r2SCAN run on Ca1 F6 Pd1 in No. 166 finished: mean electron mass = 1.80 m_e
r2SCAN run on Ba1 H8 Na2 Pt1 in No. 164 finished: mean electron mass = 0.50 m_e
r2SCAN run on At1 Li1 O6 Sr2 in No. 12 finished: mean electron mass = 0.82 m_e
r2SCAN run on Ba3 Ir1 O6 Y1 in No. 167 finished: mean electron mass = 1.20 m_e
r2SCAN+U run on Ni1 O6 Sb1 Sn1 in No. 15 finished: mean electron mass = 7.60 m_e
r2SCAN run on Al1 Hf1 Ir1 Zn1 in No. 216 finished: mean electron mass = 0.87 m_e
r2SCAN run on K3LiCd2H8 in P-3m1 finished: mean electron mass = 0.55 m_e
r2SCAN+rVV10 run on Br7 Sc3 Se1 in No. 156 finished: mean electron mass = 2.00 m_e